DFT results

| compound | symmetry | theory | result |
|---|---|---|---|
| NbKCs2Te4 | I-42m | r2SCAN+rVV10 | hole mass (in the ab plane) 0.91 m_e; hole mass (along c) 1.4 m_e |
| Nb2CoSr3O9 | C2/m | r2SCAN+U | hole mass (along a) 4.2 m_e; hole mass (along b) 11 m_e; hole mass (along c) 43 m_e |
| ordered KBa0.5Ca0.5Cl3 | P21/c | r2SCAN+rVV10 | hole mass (normal to the ab plane) 2.5 m_e; hole mass (along b) 14 m_e; hole mass (along a) 15 m_e |
| Nb3LaO9 | P21/m | r2SCAN meta-GGA | hole mass (along b) 3.4 m_e; hole mass (at 9° from c) 9.0 m_e; hole mass (at 9° from the normal to the bc plane) 11 m_e |
| Mn2AcLiH8 | R-3 | r2SCAN meta-GGA | hole mass (in the ab plane) 2.6 m_e; hole mass (along c) 13 m_e |
| Sc2Te2S2O13 | P-1 | r2SCAN meta-GGA | hole mass (at 31° from c) 5.7 m_e; hole mass (at 36° from a) 9.9 m_e; hole mass (at 17° from the normal to the ac plane) 20 m_e |
| Cs3TmY2Te6 | C2/m | r2SCAN+rVV10 | hole mass (along b) 0.38 m_e; hole mass (along a) 0.38 m_e; hole mass (normal to the ab plane) 2.8 m_e |
| AlFeBr6 | Cm | r2SCAN+U+rVV10 | hole mass (at 7° from the normal to the ab plane) 4.4 m_e; hole mass (along b) 4.4 m_e; hole mass (at 7° from a) 6.8 m_e |
| (H3O)2ZrF6 | C2/c | r2SCAN+rVV10 | hole mass (at 13° from the normal to the bc plane) 9.2 m_e; hole mass (at 13° from c) 40 m_e; hole mass (along b) 48 m_e |
| NpSr2Cs2S6 | C2/m | r2SCAN+rVV10 | hole mass (along b) 1.8 m_e; hole mass (at 2° from a) 2.3 m_e; hole mass (at 2° from the normal to the ab plane) 5.1 m_e |
| PaRb3O4 | Cmmm | r2SCAN meta-GGA | hole mass (along b) 1.4 m_e; hole mass (along a) 5.4 m_e; hole mass (along c) 5.5 m_e |
| C8H12N6O7 | P21 | r2SCAN+rVV10 | hole mass (along b) 9.5 m_e |
| SrCuScSeS2 | Cmcm | r2SCAN meta-GGA | hole mass (along a) 0.38 m_e; hole mass (along c) 0.97 m_e; hole mass (along b) 4.5 m_e |
| β-manganese tetraborate | - | r2SCAN+U | hole mass (along a) 24 m_e; hole mass (along c) 33 m_e |
| Na2AlF5 | Cmcm | r2SCAN meta-GGA | hole mass (along c) 7.1 m_e; hole mass (along b) 9.8 m_e |
| Al2Ba3F12 | Pnnm | r2SCAN meta-GGA | hole mass (along b) 13 m_e |